Relaxed structures from a DFT study of AlH(CH3)2 adsorbed on Al/Co-terminated CoAl(110) precovered with 3.3 CH2CHCH2 per nm²

They can include metastable forms and reference structures, such as a clean host or a free molecule. Learned potentials proposed many of the starting structures, and made any amorphous part.

A slab (Al33C11Co32H22), relaxed in rev-vdW-DF2 with the first 32 atoms held:
98
Lattice="9.8332 0 0 -3.2777 9.2708 0 0 0 25" pbc="T T F"
Al 0 0 6
Co 2.458 0 6
Al 4.917 0 6
Co 7.375 0 6
Co -0.819 2.318 6
Al 1.639 2.318 6
Co 4.097 2.318 6
Al 6.555 2.318 6
Al -1.639 4.635 6
Co 0.819 4.635 6
Al 3.278 4.635 6
Co 5.736 4.635 6
Co -2.458 6.953 6
Al 0 6.953 6
Co 2.458 6.953 6
Al 4.917 6.953 6
Co 0.819 1.159 8.007
Al 3.278 1.159 8.007
Co 5.736 1.159 8.007
Al 8.194 1.159 8.007
Al 0 3.477 8.007
Co 2.458 3.477 8.007
Al 4.917 3.477 8.007
Co 7.375 3.477 8.007
Co -0.819 5.794 8.007
Al 1.639 5.794 8.007
Co 4.097 5.794 8.007
Al 6.555 5.794 8.007
Al -1.639 8.112 8.007
Co 0.819 8.112 8.007
Al 3.278 8.112 8.007
Co 5.736 8.112 8.007
Co 2.443 0.002 9.999
Co -0.816 2.313 9.991
Al 1.638 2.314 10.027
Co 4.104 2.318 10.016
Al 6.55 2.31 10.04
Al -1.632 4.635 10.026
Co 0.82 4.636 10.018
Al 3.284 4.64 10.005
Co 5.754 4.623 9.971
Al 0.005 6.941 10.04
Co -2.455 6.954 10.014
Co 2.45 6.965 9.984
Al 4.92 6.953 10.024
Al 1.639 9.268 10.025
Co 4.095 9.267 10.014
Al 6.553 9.268 10.03
Al 3.251 1.198 11.995
Al 8.143 1.188 11.99
Al 0.072 3.442 12.018
Co 2.493 3.498 12.043
Al 4.972 3.48 12.042
Co 7.412 3.499 12.019
Co 4.079 5.742 11.955
Al 1.644 5.832 12.044
Al 6.489 5.79 12
Al 3.336 8.045 12.045
Al -1.571 8.052 12.001
Co 0.85 8.141 12.014
Co 0.798 1.126 12.065
Co 5.7 1.089 12.105
Co -0.847 5.722 12.112
Co 5.768 8.128 12.092
H 2.272 3.333 13.553
C 4.67 0.778 13.95
C 0.662 8.763 13.941
C -2.855 8.887 13.894
C 7.827 3.636 13.988
C -0.928 4.636 13.971
C 6.09 0.754 14.069
C 0.619 1.047 14.062
Al 3.392 4.741 14.13
C -1.251 6.023 14.08
C 5.711 8.219 14.094
H -1.979 8.275 14.155
H 4.141 1.663 14.325
H 0.064 4.319 14.333
H 7.551 6.22 14.409
H -0.32 8.856 14.423
H 3.209 9.05 14.381
H 1.565 1.344 14.53
H -0.222 1.565 14.543
H 8.13 2.698 14.469
H 6.92 4.013 14.475
H 5.748 7.222 14.545
H 1.228 7.972 14.452
H 6.584 1.587 14.57
H -0.529 6.682 14.562
H 4.953 8.837 14.582
H 1.241 6.137 14.984
H 5.359 3.139 15.199
C 2.196 5.758 15.367
C 4.602 3.88 15.476
H 2.751 6.627 15.768
H 5.127 4.693 16.012
H 3.938 3.404 16.221
H 1.964 5.108 16.23

A slab (Al33C11Co32H22), relaxed in rev-vdW-DF2 with the first 32 atoms held:
98
Lattice="9.8332 0 0 -3.2777 9.2708 0 0 0 25" pbc="T T F"
Al 0 0 6
Co 2.458 0 6
Al 4.917 0 6
Co 7.375 0 6
Co -0.819 2.318 6
Al 1.639 2.318 6
Co 4.097 2.318 6
Al 6.555 2.318 6
Al -1.639 4.635 6
Co 0.819 4.635 6
Al 3.278 4.635 6
Co 5.736 4.635 6
Co -2.458 6.953 6
Al 0 6.953 6
Co 2.458 6.953 6
Al 4.917 6.953 6
Co 0.819 1.159 8.007
Al 3.278 1.159 8.007
Co 5.736 1.159 8.007
Al 8.194 1.159 8.007
Al 0 3.477 8.007
Co 2.458 3.477 8.007
Al 4.917 3.477 8.007
Co 7.375 3.477 8.007
Co -0.819 5.794 8.007
Al 1.639 5.794 8.007
Co 4.097 5.794 8.007
Al 6.555 5.794 8.007
Al -1.639 8.112 8.007
Co 0.819 8.112 8.007
Al 3.278 8.112 8.007
Co 5.736 8.112 8.007
Co 2.439 0.014 9.98
Al 4.915 0.003 10.017
Al 1.635 2.317 10.037
Co 4.092 2.321 10.043
Al 6.555 2.315 10.042
Co 9.005 2.323 9.979
Al -1.632 4.64 10.016
Co 0.82 4.64 10.014
Al 3.28 4.631 10.024
Co 5.754 4.616 9.993
Co 2.473 6.944 9.994
Co -2.456 6.963 9.994
Al -0.001 6.953 10.019
Al 4.912 6.951 10.028
Co 4.089 9.269 10.023
Al 6.541 9.269 10.017
Al 6.52 5.831 11.936
Co 0.845 8.147 11.947
Co 0.747 1.104 12.007
Al 8.147 1.214 12.017
Al 0.043 3.442 11.986
Al 4.97 3.453 12.043
Co 7.435 3.524 12.046
Co 4.075 5.731 11.994
Al 1.587 5.846 12.039
Al -1.577 8.108 12.002
Al 3.224 1.15 12.051
Co 5.717 1.119 12.101
Co 2.453 3.52 12.084
Co -0.853 5.798 12.096
Al 3.305 8.075 12.061
Co 5.768 8.117 12.093
H 5.8 1.268 13.639
C 4.324 4.691 13.82
C 0.128 0.962 13.922
C 7.781 5.11 13.889
C 6.665 8.768 13.947
C 3.312 3.628 13.978
C 7.711 3.661 14.031
C 1.935 3.998 14.006
H 3.925 5.691 14.079
H 6.854 5.659 14.137
C -0.832 5.853 14.103
C 5.428 8.064 14.098
Al 1.441 9.027 14.151
H 8.992 1.357 14.281
H 1.752 5.049 14.275
H -2.247 8.283 14.303
H 5.246 4.509 14.389
H 0.927 1.423 14.514
H 3.629 2.697 14.45
H 8.619 3.242 14.489
H 1.237 3.329 14.519
H 6.823 3.261 14.535
H -0.932 6.858 14.524
H 5.46 7.066 14.542
H 4.59 8.655 14.481
H -0.042 5.301 14.616
H 3.143 7.089 15.072
H 2.6 1.197 15.152
C 2.403 7.814 15.432
C 3.415 0.536 15.466
H 1.591 7.235 15.909
H -0.334 8.94 15.966
H 2.88 8.399 16.239
H 3.983 1.067 16.252

A slab (Al33C11Co32H22), relaxed in rev-vdW-DF2 with the first 32 atoms held:
98
Lattice="9.8332 0 0 -3.2777 9.2708 0 0 0 25" pbc="T T F"
Al 0 0 6
Co 2.458 0 6
Al 4.917 0 6
Co 7.375 0 6
Co -0.819 2.318 6
Al 1.639 2.318 6
Co 4.097 2.318 6
Al 6.555 2.318 6
Al -1.639 4.635 6
Co 0.819 4.635 6
Al 3.278 4.635 6
Co 5.736 4.635 6
Co -2.458 6.953 6
Al 0 6.953 6
Co 2.458 6.953 6
Al 4.917 6.953 6
Co 0.819 1.159 8.007
Al 3.278 1.159 8.007
Co 5.736 1.159 8.007
Al 8.194 1.159 8.007
Al 0 3.477 8.007
Co 2.458 3.477 8.007
Al 4.917 3.477 8.007
Co 7.375 3.477 8.007
Co -0.819 5.794 8.007
Al 1.639 5.794 8.007
Co 4.097 5.794 8.007
Al 6.555 5.794 8.007
Al -1.639 8.112 8.007
Co 0.819 8.112 8.007
Al 3.278 8.112 8.007
Co 5.736 8.112 8.007
Al 0.002 0.001 10.024
Co 2.442 0.003 10.002
Co -0.824 2.331 9.998
Co 4.093 2.311 10.028
Al 6.556 2.313 10.024
Al -1.633 4.638 10.025
Co 0.819 4.631 10.021
Al 3.279 4.626 10.023
Co 5.739 4.624 9.978
Al 0.007 6.946 10.028
Co 2.481 6.942 9.976
Co -2.447 6.962 10.003
Al 4.926 6.958 10.025
Al 1.64 9.264 10.011
Co 4.093 9.265 10.004
Al 1.647 2.312 10.058
Al 8.155 1.181 11.978
Al 0.082 3.433 12.015
Al 4.978 3.407 12.019
Co 7.394 3.503 12.042
Co 4.115 5.756 12
Al 6.521 5.801 11.951
Al 1.624 5.857 12.004
Al -1.54 8.063 12.046
Co 0.881 8.142 11.958
Co 0.767 1.102 12.056
Al 3.242 1.14 12.063
Co 5.75 1.104 12.064
Co 2.531 3.548 12.116
Co -0.836 5.744 12.11
Al 3.324 8.066 12.058
Co 5.789 8.106 12.073
H 5.82 1.353 13.579
C -1.167 4.453 13.939
C -3.019 8.967 13.929
C 0.158 1.146 13.972
C 7.402 3.734 14.036
C 2.096 3.995 14.049
C 3.524 4.05 13.972
C 4.176 5.364 13.967
C -1.058 5.884 14.111
C 5.64 8.15 14.074
Al 1.508 9.128 14.143
H -0.286 3.868 14.241
H 8.988 1.474 14.301
H 1.625 4.953 14.331
H -2.062 8.547 14.279
H 4.089 3.198 14.377
H 5.167 5.357 14.434
H 3.564 6.14 14.44
H 7.458 2.748 14.51
H 6.599 4.319 14.504
H -1.954 6.367 14.527
H 5.784 7.167 14.525
H 4.767 8.663 14.491
H 0.914 1.636 14.588
H 1.657 3.165 14.601
H -0.145 6.263 14.58
H 2.739 1.517 14.766
C 3.425 0.819 15.258
H 3.356 7.578 15.502
C 2.478 8.216 15.638
H 2.805 0.071 15.785
H 3.963 1.385 16.041
H 1.715 7.606 16.158
H 2.765 9.012 16.349

A slab (Al33C11Co32H22), relaxed in rev-vdW-DF2 with the first 32 atoms held:
98
Lattice="9.8332 0 0 -3.2777 9.2708 0 0 0 25" pbc="T T F"
Al 0 0 6
Co 2.458 0 6
Al 4.917 0 6
Co 7.375 0 6
Co -0.819 2.318 6
Al 1.639 2.318 6
Co 4.097 2.318 6
Al 6.555 2.318 6
Al -1.639 4.635 6
Co 0.819 4.635 6
Al 3.278 4.635 6
Co 5.736 4.635 6
Co -2.458 6.953 6
Al 0 6.953 6
Co 2.458 6.953 6
Al 4.917 6.953 6
Co 0.819 1.159 8.007
Al 3.278 1.159 8.007
Co 5.736 1.159 8.007
Al 8.194 1.159 8.007
Al 0 3.477 8.007
Co 2.458 3.477 8.007
Al 4.917 3.477 8.007
Co 7.375 3.477 8.007
Co -0.819 5.794 8.007
Al 1.639 5.794 8.007
Co 4.097 5.794 8.007
Al 6.555 5.794 8.007
Al -1.639 8.112 8.007
Co 0.819 8.112 8.007
Al 3.278 8.112 8.007
Co 5.736 8.112 8.007
Al 0 0.005 10.029
Co 2.439 0.005 10.002
Al 4.919 0.003 10.006
Co -0.822 2.328 10.004
Al 1.638 2.303 10.045
Co 4.097 2.309 10
Al 6.556 2.319 10.023
Al -1.629 4.649 10.029
Co 0.82 4.636 10.008
Al 3.286 4.632 10.021
Co 5.738 4.638 9.991
Co 2.478 6.941 9.991
Al 4.911 6.947 10.042
Co -2.45 6.956 10.012
Al 0.003 6.951 10.027
Co 4.093 9.266 9.997
Co 0.874 8.173 11.946
Al 8.136 1.183 11.989
Al 0.068 3.445 12.01
Al 4.972 3.426 12
Co 2.493 3.494 12.026
Co 7.41 3.54 12.027
Al 6.501 5.817 11.996
Al 1.624 5.87 11.997
Al -1.547 8.089 12.041
Co 5.758 8.134 12.03
Co 0.757 1.103 12.111
Co 5.732 1.142 12.068
Al 3.249 1.169 12.054
Co 4.072 5.718 12.096
Co -0.814 5.766 12.133
Al 3.31 8.089 12.052
H 5.895 1.41 13.569
C 3.062 5.193 13.949
C 0.566 0.007 13.977
C 2.551 3.824 14.003
C 7.566 3.909 14.009
C -0.993 4.629 13.964
C 6.03 8.307 14.014
C 0.286 1.406 14.065
C 4.468 5.407 14.055
C -0.891 6.048 14.148
Al 1.568 9.176 14.132
H -0.11 4.042 14.257
H 2.396 5.997 14.298
H -1.728 8.944 14.336
H 9.091 1.646 14.378
H 5.014 4.51 14.377
H 7.602 2.938 14.52
H 3.259 3.132 14.478
H 1.589 3.758 14.524
H 6.782 4.523 14.472
H 6.317 7.365 14.496
H 5.125 8.702 14.494
H 1.021 2.032 14.566
H 4.821 6.305 14.558
H 0.041 6.445 14.559
H -1.773 6.546 14.568
H 2.711 1.32 15.126
H 3.584 7.614 15.156
C 3.57 0.722 15.444
C 2.748 8.25 15.46
H 4.181 1.364 16.106
H 2.098 7.641 16.115
H 3.165 9.048 16.101
H -0.095 9.177 16.081

A slab (Al33C11Co32H22), relaxed in rev-vdW-DF2 with the first 32 atoms held:
98
Lattice="9.8332 0 0 -3.2777 9.2708 0 0 0 25" pbc="T T F"
Al 0 0 6
Co 2.458 0 6
Al 4.917 0 6
Co 7.375 0 6
Co -0.819 2.318 6
Al 1.639 2.318 6
Co 4.097 2.318 6
Al 6.555 2.318 6
Al -1.639 4.635 6
Co 0.819 4.635 6
Al 3.278 4.635 6
Co 5.736 4.635 6
Co -2.458 6.953 6
Al 0 6.953 6
Co 2.458 6.953 6
Al 4.917 6.953 6
Co 0.819 1.159 8.007
Al 3.278 1.159 8.007
Co 5.736 1.159 8.007
Al 8.194 1.159 8.007
Al 0 3.477 8.007
Co 2.458 3.477 8.007
Al 4.917 3.477 8.007
Co 7.375 3.477 8.007
Co -0.819 5.794 8.007
Al 1.639 5.794 8.007
Co 4.097 5.794 8.007
Al 6.555 5.794 8.007
Al -1.639 8.112 8.007
Co 0.819 8.112 8.007
Al 3.278 8.112 8.007
Co 5.736 8.112 8.007
Co 2.446 0.008 9.991
Co -0.812 2.323 9.997
Co 4.081 2.331 10.001
Al 6.561 2.312 10.02
Co 0.815 4.633 10.009
Al 3.273 4.632 10.042
Co 5.735 4.628 9.996
Al 8.194 4.629 10.035
Co 2.484 6.944 9.986
Co -2.462 6.961 9.996
Al 0.008 6.957 10.026
Al -3.275 9.263 10.033
Al 1.638 9.264 9.987
Co 4.111 9.252 9.99
Al 1.657 2.318 10.061
Al 4.918 6.962 10.057
Co 5.718 1.088 11.91
Co 0.88 8.158 11.931
Co 0.813 1.111 12.048
Al 8.155 1.164 11.967
Al 0.069 3.418 12.024
Al 4.972 3.402 12.008
Al 6.523 5.82 11.966
Al 1.6 5.861 12.004
Al -1.548 8.05 12.028
Al 3.284 1.144 12.092
Co 2.501 3.536 12.143
Co 7.416 3.48 12.109
Co -0.847 5.738 12.053
Co 4.1 5.743 12.059
Al 3.316 8.093 12.127
Co 5.798 8.154 12.129
C 0.696 0.856 14.042
C -1.442 4.102 13.956
C 3.452 4.097 14.032
C -1.237 5.554 14.031
C -3.06 8.745 13.995
C 7.088 3.502 14.111
C 2.053 3.826 14.121
C 3.97 5.467 14.054
C 5.386 8.417 14.116
H -0.591 3.485 14.286
H -2.333 7.984 14.32
H 7 2.44 14.378
H 4.13 3.298 14.369
H 1.434 4.685 14.421
H -2.12 6.067 14.447
H 4.729 9.237 14.442
H 1.689 0.946 14.503
H -0.014 1.53 14.548
H 6.276 4.14 14.481
H 4.954 5.553 14.536
H 3.276 6.184 14.52
H 1.747 2.901 14.609
H -0.347 5.87 14.591
H 5.13 7.475 14.599
H 5.384 1.151 15.746
H 8.523 2.066 16.497
C 5.457 1.85 16.597
H 4.563 2.495 16.579
Al 7.141 2.883 16.612
H -1.758 5.282 17.006
H 6.294 5.314 16.954
C 7.166 4.73 17.293
H 5.382 1.235 17.511
H 7.13 4.728 18.396
